Computed values

Compound  Symmetry  Functional  Result
monoclinic Nb<sub>8</sub>Hf  C2/m  r2SCAN meta-GGA  interband ε<sub>2</sub> at 0.5 eV 145; interband ε<sub>2</sub> at 0.75 eV 61; interband ε<sub>2</sub> at 1 eV 29; interband ε<sub>2</sub> at 1.25 eV 20; interband ε<sub>2</sub> at 1.5 eV 18; interband ε<sub>2</sub> at 2 eV 15
cubic SnRhNiY  F-43m  r2SCAN meta-GGA  interband ε<sub>2</sub> at 3 eV 7.7; interband ε<sub>2</sub> at 5 eV 12
tetragonal GaRh<sub>6</sub>V  P4/mmm  r2SCAN meta-GGA  interband ε<sub>2</sub> at 3 eV 19; interband ε<sub>2</sub> at 5 eV 6.2
orthorhombic NiNdC<sub>2</sub>  Amm2  r2SCAN meta-GGA  interband ε<sub>2</sub> at 3 eV 10; interband ε<sub>2</sub> at 5 eV 5.7
BaIrGa  P4/nmm  r2SCAN+rVV10  interband ε<sub>2</sub> at 3 eV 12; interband ε<sub>2</sub> at 5 eV 5.0
tetragonal NiTa<sub>2</sub>B<sub>2</sub>  P4/mbm  r2SCAN meta-GGA  interband ε<sub>2</sub> at 0.5 eV 56; interband ε<sub>2</sub> at 0.75 eV 39; interband ε<sub>2</sub> at 1 eV 25; interband ε<sub>2</sub> at 1.25 eV 19; interband ε<sub>2</sub> at 1.5 eV 19; interband ε<sub>2</sub> at 2 eV 18
hexagonal Ni<sub>5</sub>Hf  P6/mmm  r2SCAN meta-GGA  interband ε<sub>2</sub> at 3 eV 13; interband ε<sub>2</sub> at 5 eV 7.3
tetragonal Pt<sub>4</sub>Pd<sub>5</sub>  I4/mmm  r2SCAN meta-GGA  interband ε<sub>2</sub> at 3 eV 9.0; interband ε<sub>2</sub> at 5 eV 4.6
orthorhombic Ni<sub>7</sub>Ca<sub>2</sub>P<sub>4</sub>  Pmn2<sub>1</sub>  r2SCAN meta-GGA  interband ε<sub>2</sub> at 0.5 eV 76; interband ε<sub>2</sub> at 0.75 eV 47; interband ε<sub>2</sub> at 1 eV 33; interband ε<sub>2</sub> at 1.25 eV 26; interband ε<sub>2</sub> at 1.5 eV 22; interband ε<sub>2</sub> at 2 eV 15
cubic ZnCuPdRh  F-43m  r2SCAN meta-GGA  interband ε<sub>2</sub> at 0.5 eV 66; interband ε<sub>2</sub> at 0.75 eV 32; interband ε<sub>2</sub> at 1 eV 29; interband ε<sub>2</sub> at 1.25 eV 25; interband ε<sub>2</sub> at 1.5 eV 24; interband ε<sub>2</sub> at 2 eV 19
Ce2SbO2  I4/mmm  r2SCAN meta-GGA  interband ε<sub>2</sub> at 3 eV 4.4; interband ε<sub>2</sub> at 5 eV 8.1
Cu6Au5Sb  Immm  r2SCAN meta-GGA  interband ε<sub>2</sub> at 3 eV 8.5; interband ε<sub>2</sub> at 5 eV 5.5